We ran MACE-MPA-0 (machine-learned potential) on AlScBN3 (P3m1, no. 156) and found that its lowest zone-centre optic mode frequency (negative when imaginary) is 57.43 cm-1. We ran PET-OMat-S (machine-learned potential) on AgZrGe (I4/mmm, no. 139) and found that its lowest zone-centre optic mode frequency (negative when imaginary) is 75.90 cm-1. We ran MACE-MPA-0 (machine-learned potential) on TaPtSi (F-43m) (on the lattice of TaNiSi) and found that its lowest zone-centre optic mode frequency (negative when imaginary) is 248.1 cm-1. We ran GGA-PBE on K5Cl4I (P4/mmm) and found that its lowest zone-centre optic mode frequency (negative when imaginary) is -38.80 cm-1. When TaNb3As2P2 (Cm) (-2.4% uniaxial strain along [010], other dimensions held) is calculated with GGA-PBE, the lowest zone-centre optic mode frequency (negative when imaginary) is 127.0 cm-1. We ran MACE-MPA-0 (machine-learned potential) on Pd4In5Ga3 (P-43m) and found that its lowest zone-centre optic mode frequency (negative when imaginary) is 53.61 cm-1. When NbLi3S4 (P-43m, no. 215) is calculated with PET-OMat-S (machine-learned potential), the lowest zone-centre optic mode frequency (negative when imaginary) is 95.46 cm-1. When Sn3Ga3CaSr2H3 (R3, no. 146) is calculated with PET-OMat-S+D3(BJ) (machine-learned potential), the lowest zone-centre optic mode frequency (negative when imaginary) is 72.79 cm-1. When MgZnSi2O6 (Cm) is calculated with MACE-MPA-0 (machine-learned potential), the lowest zone-centre optic mode frequency (negative when imaginary) is 103.5 cm-1. We ran r²SCAN on Sr2NaSiI (P4mm, no. 99) (uniaxial [001] strain of +2%, laterally clamped) and found that its lowest zone-centre optic mode frequency (negative when imaginary) is 45.42 cm-1. We ran SevenNet-0 (machine-learned potential) on ZrHfMg2O6 (P4/mmm, no. 123) and found that its lowest zone-centre optic mode frequency (negative when imaginary) is -242.1 cm-1. When Al3GaIn2N6 (Cm, no. 8) is calculated with PET-MAD-S 1.6+D3(BJ) (machine-learned potential), the lowest zone-centre optic mode frequency (negative when imaginary) is 94.93 cm-1.